Calculated properties

YCuIn5 in P4/mmm, #123, neutral Y_i defect, 28-atom supercell, referenced to the pure elements | r2SCAN+D3(BJ)-ATM | formation energy -0.72 eV
Co2FeSi in Fm-3m, #225, Rh_Fe defect, site fraction 1/8 | DFT (PBEsol) | lattice constant a 5.565 Å | mean distance from the doped site to its 8 nearest neighbours 2.522 Å | change in volume per atom 0.822 %
Mg2GeO4 in Fd-3m | MACE-MPA-0 (machine-learned potential) | shear modulus (Hill average) 94.25 GPa | Young's modulus (Hill average) 235.1 GPa | elastic constant C11 258.2 GPa | elastic constant C12 103.3 GPa | elastic constant C44 107.5 GPa | Poisson's ratio (Hill average) 0.247; vs experiment: shear modulus = 110 GPa (spinel, single crystal, 298 K), C11 = 300 GPa (spinel, single crystal, 298 K), C12 = 118 GPa (spinel, single crystal, 298 K), C44 = 126 GPa (spinel, single crystal, 298 K)
GdCoSi3 in Fmm2, #42 | DFT (r2SCAN) | longitudinal speed of sound in a polycrystal 6.067 km/s | transverse speed of sound in a polycrystal 3.523 km/s | elastic Debye temperature 465.6 K
Ge2STe in Pmc21, #26, two-dimensional (2D) nanosheet, number of layers: 1 | optB88-vdW (remark: doubtful) | ionization energy 4.59 eV
orthorhombic PtSi in Pnma, Li substituting for Pt, 1 in 16 | DFT (r2SCAN) | density of states within about 0.4 eV of the Fermi level 0.236 states/eV per atom
YLuS3 in Cmcm, (110) surface, 10.7 Å film | DFT (r2SCAN) | surface energy 1.09 J/m2
Mg4PbP2As2 in P4/mmm, Si substituting for As (4-fold site), 1 in 8 | PET-OMat-S (machine-learned potential) | substitution energy 1.01 eV
Ti2Co3Al in Cmmm, (100) surface, 8.2 Å film | DFT (r2SCAN) (remark: doubtful) | surface energy 2.38 J/m2
Ca5Au4Ge in P4/mmm | HSEsol | density of states within about 0.2 eV of the Fermi level 0.493 states/eV per atom
Zr2S3 in R-3 | DFT-LDA | density of states within about 0.2 eV of the Fermi level 0.452 states/eV per atom
ScVPd14 in P4/mmm, #123, neutral Va_Pd defect (site 3 of 5), 32 atoms/cell | DFT (r2SCAN) | mean outward shift of the defect site's first shell of neighbours -0.030 Å | largest shift of a host atom 0.033 Å
BaMg2S3(010) surface in Immm, #71, 5.2 Å thick | hybrid DFT (HSE06) | surface energy 0.36 J/m2
HgSnAs2 in I-42d, #122, neutral He_i defect, 32-atom supercell, referenced to the pure elements | DFT (r2SCAN) | formation energy 0.57 eV
BaAg2F8 in I422, #97 | MN12-SX | calculated widest gap near the Fermi level 4.696 eV | calculated gap between filled and empty levels 4.696 eV
Ti3NbS8 in P-3m1, #164 | rev-vdW-DF2 | formation energy -1.40 eV/atom
Sn2SiSe3S in Cm, #8 | DFT (PBEsol) | formation energy -0.40 eV/atom
HfZrSnSe6 in R3, sheet, 2 layers | rVV10 | cleavage energy 0.39 J/m2
CoAl3 in P63/mmc, (0001) surface, 7.5 Å film | BEEF-vdW | work function 3.87 eV
NbTi2SiC4(11-20) surface in P3m1, #156, 4.9 Å thick | rMS-RPBEl (remark: doubtful: it includes the strain energy of another functional's geometry) | surface energy 1.81 J/m2
CaMnFeSi2 in I-4m2, #119, Cr_Fe defect, site fraction 1/5 | hybrid DFT (HSE06) (remark: doubtful: it includes the strain energy of another functional's geometry) | substitution energy -0.38 eV
Ba2Au3 in R-3m, #166, neutral v_Ba defect, 35 atoms/cell | hybrid DFT (HSE06) | density of states within about 0.4 eV of the Fermi level 0.445 states/eV per atom
PbSnSTe(010) surface in Cm, #8, 6.4 Å thick | DFT-LDA (remark: doubtful: it includes the strain energy of another functional's geometry) | surface energy 0.56 J/m2
Sr16Cu15Pd in P-6m2 | BEEF-vdW | density of states within about 0.4 eV of the Fermi level 0.584 states/eV per atom
Mg2Cd4SeTe5 in Pmm2, Cu substituting for Mg (site 2 of 2), 1 in 4 | DFT (PBEsol) | substitution energy 2.19 eV
MgZn3O4, (100)-oriented slab, thickness: approx. 11 Å | hybrid DFT (HSE06) | calculated band gap 2.77 eV
Mo3VS6Se2 in Imm2, #44, Te_Se defect, site fraction 1/4 | HSE06+D3(BJ) (remark: doubtful) | density of states within about 0.4 eV of the Fermi level 0.182 states/eV per atom
UPb2TeO8 in P21/c, #14, neutral v_O defect (site 2 of 4), 24-atom supercell, referenced to the pure elements | DFT (r2SCAN) | formation energy 3.12 eV
Ga8PAs4Sb3 in Cm, neutral Ga vacancy (site 5 of 8), 32-atom cell | DFT (r2SCAN) | calculated gap between filled and empty levels 0.000 eV
MoAl4(110) surface in I4/m, #87, 9.3 Å thick | DFT (PBEsol) | work function 4.09 eV
Mn2Cr3AlSe8 in R-3m, #166 | r2SCAN+rVV10 | largest spin moment on one atom 4.355 μB
ScHfZr6 in Amm2, #38 | MACE-MPA-0 (machine-learned potential) | bulk modulus 92 GPa